Hf2NbO8W (P1, #1) (periodic 2/2 multilayer) was studied in DFT (PBE), where its average distance d_avg from Nb to the 7 nearest atoms equals 2.124 Å.